HSE06 predicts that LaAu2Cd2 (space group I4/mmm) has a bulk modulus of 78 GPa.